{"compound": "Br6CaSr2", "space_group": "R-3m, rhombohedral", "method": "HSE06 hybrid DFT", "calculated smallest direct gap [eV]": 5.558}